We ran r²SCAN+rVV10 on Mo(CO)6 adsorbed on a full inhibitor layer of 1-hexyne (bound by BuCCH → C6H9* + ½ H2; 5.4 per nm²) on bare W(110) (1.48 nm² cell) (remark: not checked against measurements) and found that its molecular adsorption energy (negative if bound) is -0.46 eV.
When monoclinic P21/c ZrO2 with 6.25% Sn substitution on the cation sublattice and 3.12% uncompensated vacancies on the O sublattice (fully relaxed Zr30Sn2O62 supercell, one special quasi-random structure) is calculated with r²SCAN+rVV10, the mean Bader charge of Sn is 1.48 e, the mean Bader charge of Zr is 2.67 e and the mean Bader charge of O is -1.34 e.
We ran HSE06 on r²SCAN geometries on a Zn atom (bonded to 4 O; 3.80 Å from the defect) at an O vacancy (charge +2; the missing O was bonded to 2 In and 2 Zn; nearest metals In at 2.2 Å, Zn at 2.3 Å, Zn at 2.4 Å, In at 2.6 Å and Zn at 3.4 Å) in amorphous In-Zn-O with In:Zn = 1:2 (remark: such values missed their lab check; a learned potential made the glass; includes a lasting rearrangement of the glass) and found that its quadrupole coupling C_Q of ⁶⁷Zn is -18.5 MHz.
When MoCl5 adsorbed on a full inhibitor layer of butylphosphonic acid (bound by BuPO3H2 → PC4H10O3* + ½ H2; 5.7 per nm²), less one molecule per cell, on bare Ru(0001) surface (1.57 nm² supercell) is calculated with transition-state theory on rev-vdW-DF2//r²SCAN+rVV10 (remark: not checked against measurements; each molecule is taken to wait as the bound ion; the adsorbed precursor is ionized, so this holds only at about one per cell; the reference layer relaxed to a lower form; with estimated vibrations), the Arrhenius activation energy of molecular desorption (400 °C) is 1.53 eV, the log10 of the rate constant of molecular desorption in s⁻¹ (250 °C) is 2.1, the log10 of the rate constant of molecular desorption in s⁻¹ (400 °C) is 5.4 and the log10 of the rate constant of molecular desorption in s⁻¹ (550 °C) is 7.5.
When a Zn atom (bonded to 5 O; to 4 O without the defect; 2.49 Å from the defect) at interstitial H (charge +1; as a hydroxyl; nearest metals Ga at 2.4 Å, Zn at 2.5 Å, Zn at 2.6 Å, Zn at 2.8 Å and Ga at 2.9 Å) in a-InGaZnO (In:Ga:Zn = 1:1:2) is calculated with r²SCAN (remark: not checked against measurements; a learned potential made the glass; without the cell's charged background, about 0.2 eV higher per unit of positive charge; with the core hole its sign may differ), the initial-state Zn 1s binding-energy shift (relative to its element's mean in the defect-free film) is 0.24 eV and the initial-state Zn 1s binding-energy shift (relative to the same atom without the defect) is 0.34 eV.
We ran r²SCAN ΔSCF on an O atom (of a hydroxyl; neighbours In at 2.08 Å (which has 5 O), In at 2.20 Å (6 O), In at 2.58 Å (7 O); H at 0.990 Å; 0.99 Å from the defect) at interstitial H (charge -1; as a hydroxyl; nearest metals In at 2.6 Å, In at 2.7 Å, In at 2.7 Å, In at 2.8 Å and In at 2.9 Å) in a-InGaZnO (In:Ga:Zn = 10:1:1) (remark: a learned potential made the glass; it may ionize in a larger cell; metals trap two of the electrons, and in HSE06 such forms are almost never as stable as charge +1; without the cell's charged background, about 0.2 eV higher per unit of positive charge) and found that its core-level O 1s binding-energy shift (relative to its element's mean in the defect-free film) is 0.45 eV.
We ran HSE06 on r²SCAN geometries on an In atom (bonded to 6 O at 2.18 to 2.31 Å) in a-InGaZnO (In:Ga:Zn = 5:1:3) (defect-free, melt-quenched sample 3) (remark: such values missed their lab check, which had only other elements; a learned potential made the glass) and found that its quadrupole coupling C_Q of ¹¹⁵In is -85 MHz.
When the reaction SiI2* → SiI* + I* on Si-terminated NbSi2(10-12) is calculated with r²SCAN+rVV10//rev-vdW-DF2 (remark: the same calculation in rev-vdW-DF2 missed its lab check; the surface itself rearranges), the activation barrier from the adsorbed reactant is 0.26 eV.
When gaseous AlCl(AsH3) (name: (arsine)chloroaluminium) is calculated with ωB97M-V//ωB97X-D3(BJ), the Al 3p share of the extra electron's orbital in the relaxed anion is 67 %, the H 1s share of the extra electron's orbital in the relaxed anion is 12 %, the As 4p share of the extra electron's orbital in the relaxed anion is 9 %, the share of the extra electron's orbital in the relaxed anion that lies outside the free atoms' occupied shells is 7 % and the root-mean-square radius of the extra electron's orbital in the relaxed anion is 2.6 Å.
When the aqueous-phase ligand exchange between [Si(OH)4] and C6H6O2 yielding [Si(C6H5O2)(OH)3] + H2O (ligand, in any protonation state: catecholate) is calculated with DLPNO-CCSD(T)/CBS//B3LYP-D4 plus ωB97M-V/SMD solvation with no outer waters (remark: not checked against measurements, and ωB97M-V/SMD's mean absolute error on binding constants is 8.1 log units), the log10 of the equilibrium constant at 25 °C is -3.0.
When gaseous GaF2(CH3) is calculated with rev-vdW-DF2//r²SCAN+rVV10 (remark: only r2SCAN+rVV10 has a lab check's verdict), the dimerisation energy (per dimer, negative if bound) is -1.54 eV.
We ran r²SCAN+rVV10 on the etch step *Ti + *OH + HF(g) + NH3(g) → *Ti-F + H2O(g) + NH3(g) (HF turning OH into H2O, with NH3 as the proton's relay) on hydroxylated anatase TiO2(001), with 4.7 terminal OH per nm² (1.28 nm² surface cell) (remark: the saddle covers only a later part of the step) and found that its lower bound on the transition state's imaginary frequency is 202 cm-1.
We ran LAK + Boltzmann transport with a constant mean free path on tetragonal TaTe4 in P4/mcc (r2SCAN lattice parameters and atomic positions) (remark: the same calculation in r2SCAN missed its lab check; without dispersion, so weakly bound layers or chains may lie too far apart; so anisotropic that a polycrystal's value can lie far from the mean) and found that its apparent carrier density from the size of the mean Hall coefficient at 295 K is 0.475 ×10²² cm⁻³ and its Hall mobility at 295 K per nm of mean free path is 3.16 cm²/(V s).
We ran rev-vdW-DF2 on the reaction Ti(N(CH3)2)2(NH3)Cl2* → Ti(N(CH3)2)2(HCl)(NH2)Cl* on N/Ti-terminated TiN(100) (remark: this method puts whole depositions too far uphill) and found that its reaction energy (each species adsorbed separately) is 1.43 eV.
We ran ωB97M-V/SMD//B3LYP-D4 on the aq. reaction yielding SiH3(NH2) + Si(NH2)(NHSiH3)2(OP(O)(OH)2) from Si(NH2)(NHSiH3)3 + H3PO4 (non-ionized species at 1 mol·L⁻¹ in pure water, solvent not modeled explicitly) (remark: checked against only a few measurements) and found that its Gibbs energy of reaction at 25 °C is -59.3 kJ/mol and its electronic energy of reaction is -71.2 kJ/mol.
When the 11 non-hydroxyl O atoms (those within 4 Å of the defect) at interstitial H (charge -1; as a hydroxyl; nearest metals In at 2.5 Å, In at 2.6 Å, In at 2.6 Å, In at 2.7 Å and In at 3.0 Å) in amorphous In-Zn-O with In:Zn = 5:1 is calculated with r²SCAN (remark: not checked against measurements; a learned potential made the glass; it may ionize in a larger cell; metals trap two of the electrons, and in HSE06 such forms are almost never as stable as charge +1; includes a lasting rearrangement of the glass; without the cell's charged background, about 0.2 eV higher per unit of positive charge), the mean initial-state O 1s binding-energy shift (relative to the same atoms without the defect) is -0.10 eV.
We ran HSE06 on wurtzite GaN with Zn on 8.33% of the cation sites and Ta on 4.17% of the cation sites (stress-free, one quasi-random Ga42Zn4Ta2N48 cell, single domain) (remark: not checked against measurements) and found that its piezoelectric constant e33 is 0.83 C/m², its piezoelectric constant e31 is -0.39 C/m², its piezoelectric constant e15 is -0.27 C/m² and its piezoelectric constant e31,f of a clamped film is -0.62 C/m².
When the aqueous cleavage of the Ti-N bond of Ti(OH)3-NHTi(OH)3 (a cluster model of the oxidised surface of a nitride of Ti) by NH2OH (by its O) (1 M etchant, 3 more waters treated explicitly, bond from the metal to the incoming group forms first) is calculated with ωB97M-V/C-PCM//B3LYP-D4 (remark: this method missed its lab check; no saddle was found, so a constrained structure stands in for it; includes the metal's uptake of water; the metal may hold too few waters; forms with a further bridge, which can be much lower, were left out), the Gibbs energy of the third transition state relative to the separated reactants (Ti-N breaks, 25 °C) is -5.3 kJ/mol.
We ran r²SCAN+rVV10 on a shorted capacitor of tetragonal (P4mm) BaTiO3 (001) between RuO2-ended SrRuO3(001) electrodes (17 cation planes thick, ending in BaO, cubic perovskite SrRuO3 strained to fit the film, abrupt single-domain model) (remark: not checked against measurements; sensitive to spin) and found that its out-of-plane electric field in the film (negative if it opposes the polarization) is -2.4 MV/cm.
We ran RPBE-D3//r²SCAN+rVV10 on GaEt3 adsorbed on hydroxylated bixbyite Y2O3(111), with 3.1 bridging OH per nm² (intact molecule, surface coverage 0.52 nm^-2) (remark: not checked against measurements) and found that its adsorption energy (negative if bound) is -1.72 eV.
When an O atom (bonded to 2 In, 1 Ga and 1 Zn at 1.89 to 2.26 Å) in low-density a-InGaZnO4 (ρ = 5.53 g/cm³) (defect-free, melt-quenched sample 8) is calculated with r²SCAN with semicore states (remark: such values missed their lab check; a learned potential made the glass; the sign means little, as η is near 1), the quadrupole coupling C_Q of ¹⁷O is 2.78 MHz.
When the reaction HfCl4 → HfCl3* + Cl* on bare amorphous HfO2 (1.19 nm² cell, gas at 10 Pa) is calculated with transition-state theory on optB88-vdW//r²SCAN+rVV10 (remark: r2SCAN+rVV10 missed its lab check on sticking probabilities; an unconfirmed saddle; one patch of a glass that a learned potential made; other bonds change too; the adsorbed molecule has a nearly broken bond; with estimated vibrations), the Arrhenius activation energy of the reaction from the adsorbed state (250 °C) is 0.06 eV, the log10 of the rate constant of the reaction from the adsorbed state in s⁻¹ (250 °C) is 12.6 and the log10 of the forward rate per site in s⁻¹, ignoring the reverse reaction (250 °C) is 4.1.
When an O atom (bonded to 2 Ga and 1 Zn; 3.78 Å from the defect) at an O vacancy holding one H (charge -1; as H on metal; the missing O was bonded to 3 Ga; nearest metals Ga at 1.4 Å, Ga at 1.6 Å, Ga at 2.2 Å, Ga at 3.4 Å and Zn at 3.4 Å) in amorphous Ga-Zn-O with Ga:Zn = 2:1 is calculated with LAK on r²SCAN geometries (remark: such values missed their lab check; a learned potential made the glass; metals trap two of the electrons, and in HSE06 such forms are almost never as stable as charge +1), the quadrupole coupling C_Q of ¹⁷O is 4.76 MHz.
When a cubic RuAl(320) slab in Pm-3m (miscut from (110), not reconstructed, energetically preferred edge in PBEsol at the middle of the chemical potential range, most undercoordinated atom aluminum with 8 neighbors, 0.5 Al atoms per period above the bulk-plus-terrace count) is calculated with PBEsol (remark: not checked against measurements), the surface energy (chemical potentials midway between the pure elements' limits) is 2.3 J/m2.
We ran transition-state theory on rev-vdW-DF2//r²SCAN+rVV10 on the reaction O-H* + Ru(tmm)(CO)3 → O-Ru(CO)3(tmm·H)* (Ru(tmm)(CO)3 = tricarbonyl(trimethylenemethane)ruthenium) at a full inhibitor layer of benzoic acid (bound by PhCOOH + OH* → C7H5O2* + H2O; 0.7 per nm²) on SiOCH model surface of methylated a-SiO2 (2.8 Si-CH3/nm², 1.4 OH/nm²) (1.45 nm² surface unit cell, gas-phase pressure of 10 Pa) (remark: not checked against measurements; one patch of a glass that a learned potential made; the slab may have a lower form; with estimated vibrations) and found that its log10 of the rate constant of the reaction from the adsorbed state in s⁻¹ (250 °C) is -4.9.
We ran DD-PBE0 on HSE06 geometries on Si on Ga's site next to interstitial O in β-Ga2O3 in C2/m (charge 0, spin 1/2, on the Ga site with 4 O at a mean 1.84 Å, about C1 symmetry, nucleus: O with 1 Si at 1.70 Å, part of the defect and with the most spin) (remark: this charge is never the stable one) and found that its isotropic ¹⁷O hyperfine coupling a is -40.3 MHz, its axial ¹⁷O hyperfine coupling b (A∥ = a + 2b) is -114 MHz, its quadrupole coupling eQVzz/h of ¹⁷O is -9.37 MHz and its net spin on the atom (in its Voronoi cell) is 0.668 electrons.
When a Ga atom (with a share of the trapped electrons; neighbours O at 1.84, 1.90 and 1.92 Å; nearest metal In at 2.67 Å; 1.55 Å from the defect) at an O vacancy holding one H (charge -1; as H on metal; the missing O was bonded to 2 In and 1 Ga; nearest metals Ga at 1.6 Å, In at 1.9 Å, In at 2.3 Å, In at 3.2 Å and Zn at 3.3 Å) in a-InGaZnO (In:Ga:Zn = 1:2:1) is calculated with r²SCAN (remark: not checked against measurements; a learned potential made the glass; metals trap two of the electrons, and in HSE06 such forms are almost never as stable as charge +1; without the cell's charged background, about 0.2 eV higher per unit of positive charge; with the core hole its sign may differ), the initial-state Ga 1s binding-energy shift (relative to its element's mean in the defect-free film) is 0.22 eV and the initial-state Ga 1s binding-energy shift (relative to the same atom without the defect) is 0.16 eV.
We ran r²SCAN ΔSCF on an O atom (bonded to 3 Al at 1.77 to 1.92 Å; 2.7 Å from the defect's centre; 3.8 Å into the amorphous Al2O3 from the electrode's outer plane) at H on O's site (1.8 Å into the amorphous Al2O3 from the electrode's outer plane) in a stack of amorphous Al2O3 between TiN(001) electrodes with 5.2 more O per nm² (remark: atoms' shifts narrowly missed their lab check; one small model of the interface; the stack has a lower, rebuilt form; the shift's zero is unsure by a few tenths of an eV) and found that its core-level O 1s binding-energy shift (relative to the mean line 3 to 5.5 Å from the metal in the amorphous Al2O3 without the defect) is 0.39 eV.
When the reaction Al (second layer) + Ge (top layer) → Al (top layer) + Ge (second layer) (direct exchange between the top two layers; the two bonded atoms swap places directly, with no adatom or vacancy to help) on clean Ge(001)-(2×1) surface (2.56 nm² surface cell) is calculated with transition-state theory on HSE06-D3(BJ)//r²SCAN+rVV10 (remark: not checked against measurements; its electronic state is in doubt), the log10 of the rate constant of crossing the barrier in s⁻¹ (300 °C) is 0.8, the log10 of the rate constant of crossing the barrier in s⁻¹ (400 °C) is 2.7 and the log10 of the rate constant of crossing the barrier in s⁻¹ (500 °C) is 4.1.
We ran LAK on r²SCAN geometries on a Ga atom (bonded to 4 O; 2.83 Å from the defect) at interstitial H (charge -1; as H on metal; nearest metals In at 1.7 Å, Ga at 2.6 Å, Zn at 2.7 Å, Ga at 2.8 Å and Zn at 3.1 Å) in amorphous In-Ga-Zn oxide (In:Ga:Zn = 2:1:3) (remark: such values missed their lab check; a learned potential made the glass; usually not the lowest form at this charge; includes a lasting rearrangement of the glass) and found that its quadrupole coupling C_Q of ⁷¹Ga is 16.4 MHz.
We ran transition-state theory on r²SCAN+rVV10 on SnCl4 adsorbed on pristine Si(100) with tilted dimers in a p(2×2) arrangement (1.18 nm² surface unit cell, gas-phase pressure of 10 Pa) (remark: a lower, reacted state exists) and found that its log10 of the equilibrium fractional coverage by the intact molecule, ignoring reactions (250 °C) is -7.9.
We ran LDA on Ca and Si co-doped wurtzite AlN (25% and 25% of cation sites, respectively) (fully relaxed, single Al24Ca12Si12N48 SQS, single domain) (remark: not checked against measurements) and found that its elastic constant C11 is 264 GPa, its elastic constant C12 is 124 GPa, its elastic constant C13 is 113 GPa, its elastic constant C33 is 262 GPa and its elastic constant C44 is 84 GPa.